Calculated properties

crystal  space group  case  theory  remark  result
Si2N2O  Cmc21  C on N's site, charge 0, C1 symmetry, atom: the defect's C, with 3 Si as neighbours  HSE06 at r2SCAN's lattice  -  single-atom (Einstein) wavenumber (stiffest axis, with all other atoms held) 930 cm-1
beta-Si$_{3}$N$_{4}$  No. 176  oxygen incorporated on the nitrogen sublattice complexed with carbon incorporated on the nitrogen sublattice, charge 0, Cs symmetry, atom: the defect's O, with 3 Si as neighbours  DFT (r2SCAN)  -  single-atom (Einstein) wavenumber (stiffest axis, with all other atoms held) 664 cm-1; single-atom (Einstein) wavenumber (middle axis, with all other atoms held) 562 cm-1; single-atom (Einstein) wavenumber (softest axis, with all other atoms held) 406 cm-1
cubic diamond (C)  -  substitutional oxygen dopant complexed with a substitutional beryllium dopant, charge -2, Cs symmetry, atom: the defect's Be, with 1 O and 3 C as neighbours  PBEsol at r2SCAN's lattice  -  single-atom (Einstein) wavenumber (stiffest axis, with all other atoms held) 989 cm-1
β-Ga2O3  C2/m  Zr on Ga's site next to interstitial O, charge +1, at a 6-fold site of Ga and a 3-fold site of O, C1 symmetry, atom: the defect's O, with 1 O, 1 Ga and 1 Zr as neighbours  HSE06 at r2SCAN's lattice  the structure may be metastable in r2SCAN  single-atom (Einstein) wavenumber (stiffest axis, with all other atoms held, 80-site cell, one k-point) 666 cm-1
4H-SiC  -  carbon interstitial complexed with aluminum incorporated on the silicon sublattice, 4H polytype, charge 0, Cs symmetry, atom: the defect's C, with 1 C, 2 Si and 1 Al as neighbours  DFT (r2SCAN)  -  single-atom (Einstein) wavenumber (stiffest axis, with all other atoms held) 1346 cm-1; single-atom (Einstein) wavenumber (middle axis, with all other atoms held) 531 cm-1; single-atom (Einstein) wavenumber (softest axis, with all other atoms held) 438 cm-1
low quartz (SiO$_{2}$)  -  germanium incorporated on the silicon sublattice complexed with carbon incorporated on the silicon sublattice, charge 0, C1 symmetry, atom: the defect's C, with 4 O as neighbours  DFT (r2SCAN)  -  single-atom (Einstein) wavenumber (stiffest axis, with all other atoms held) 980 cm-1; single-atom (Einstein) wavenumber (middle axis, with all other atoms held) 927 cm-1; single-atom (Einstein) wavenumber (softest axis, with all other atoms held) 909 cm-1
Si  -  substitutional nitrogen dopant complexed with a substitutional gold dopant, charge 0, C3v symmetry, atom: the defect's N, with 3 Si as neighbours  DFT (r2SCAN)  the ground state's spin is unsure; another spin is lower in r2SCAN  single-atom (Einstein) wavenumber (stiffest axis, with all other atoms held) 585 cm-1; single-atom (Einstein) wavenumber (middle axis, with all other atoms held) 584 cm-1; single-atom (Einstein) wavenumber (softest axis, with all other atoms held) 327 cm-1
AlN  -  germanium incorporated on the aluminum sublattice complexed with carbon incorporated on the nitrogen sublattice, charge +1, Cs symmetry, atom: the defect's C, with 1 Ge and 3 Al as neighbours  PBEsol at r2SCAN's lattice  -  single-atom (Einstein) wavenumber (stiffest axis, with all other atoms held) 750 cm-1
m-ZrO$_{2}$  -  interstitial hydrogen complexed with interstitial fluorine, charge +1, C1 symmetry, atom: the defect's H, with 1 O and 1 Zr as neighbours  DFT (r2SCAN)  -  single-atom (Einstein) wavenumber (stiffest axis, with all other atoms held) 3480 cm-1; single-atom (Einstein) wavenumber (middle axis, with all other atoms held) 848 cm-1; single-atom (Einstein) wavenumber (softest axis, with all other atoms held) 768 cm-1
m-HfO$_{2}$  -  strontium incorporated on the hafnium sublattice complexed with carbon incorporated on the oxygen sublattice, charge -1, at a 3-fold site of O, C1 symmetry, atom: the defect's C, with 1 O and 2 Hf as neighbours  DFT (r2SCAN)  -  single-atom (Einstein) wavenumber (stiffest axis, with all other atoms held) 793 cm-1; single-atom (Einstein) wavenumber (middle axis, with all other atoms held) 566 cm-1; single-atom (Einstein) wavenumber (softest axis, with all other atoms held) 379 cm-1
GaN  -  interstitial hydrogen complexed with phosphorus incorporated on the nitrogen sublattice, charge -1, Cs symmetry, atom: the defect's H, with 3 Ga as neighbours  DFT (r2SCAN)  -  single-atom (Einstein) wavenumber (stiffest axis, with all other atoms held) 1795 cm-1; single-atom (Einstein) wavenumber (middle axis, with all other atoms held) 1338 cm-1; single-atom (Einstein) wavenumber (softest axis, with all other atoms held) 1191 cm-1
HfSiO4  I41/amd  F on O's site next to a vacancy of Si, charge -3, Cs symmetry, atom: the defect's F, with 2 Hf and 1 O as neighbours  RPBE at r2SCAN's lattice  -  single-atom (Einstein) wavenumber (stiffest axis, with all other atoms held) 491 cm-1